DFT results

compound; space group; system; functional; remark; result
orthorhombic LaYGe2; #38; -; SevenNet-l3i5 (machine-learned potential); without LO-TO splitting; highest phonon wavenumber at q = 0 (without LO–TO splitting) 167 1/cm
monoclinic CaV2O6; #12; -3% biaxial strain parallel to (001); DFT (PBEsol); -; "wavenumber of the lowest-lying optical phonon at the Brillouin zone centre (negative if imaginary) 106.1 1/cm; mean electronic dielectric constant ε∞ 3.945; static refractive index n(0) averaged over directions 1.986"
BaZn2AgGa; I4mm; -; DFT (r2SCAN); -; "ρ_calc 6.548 g/cc; mean nearest-neighbour (NN) spacing 2.779 angstrom; cell parameter a 4.583 angstrom; unit cell dimension c 10.76 angstrom; Zn–neighbour distance averaged over the 4 closest atoms 2.638 angstrom; Ag–neighbour distance averaged over the 4 closest atoms 2.697 angstrom"
orthorhombic Sr2MnO3; #71; -; DFT (r2SCAN); -; "D(E) averaged from about 0.2 eV below to about 0.2 eV above EF 0.105 states/eV per atom; spin polarization near EF 5.21 %; maximum atom-resolved spin moment 3.218 μ_B"
tetragonal In2SnPb; #119; ε_[010] = +2%, uniaxial; r2SCAN+rVV10; -; mean atomic volume 27 Å^3/atom
monoclinic Ba8P4SO; #12; -; HISS+SOC; -; "directional harmonic mean hole mass ⟨1/mh*⟩⁻¹ 0.771 m₀; highest Γ-point phonon frequency of the simulation cell 356.7 1/cm"
monoclinic ordered HgS0.25Se0.75; #8; -; MACE-MPA-0 (machine-learned potential); -; "arithmetic mean of the Voigt and Reuss shear moduli 13.02 GPa; E_Hill 35.34 GPa; Poisson's ratio (Hill) 0.357; polycrystalline longitudinal elastic wave velocity vl 2.814 km/s; polycrystalline transverse sound velocity 1.327 km/s; Debye temperature from elastic constants 143.0 K"
tetragonal PtS; #131; shear strain of +1.5% between the [001] and [100] directions; GFN1-xTB (tight binding); doubtful: it relaxed to a cell whose proportions differ from the given one's by over 8%; "strain energy 0.234 meV/atom; tangential stress 0.268 GPa"